compound & space group & case & theory & vacuum work function [eV] \\
\hline
Zr2S3 & R-3 & (11-20) surface, slab thickness = 6.1 Å & DFT (r2SCAN) & 4.36 \\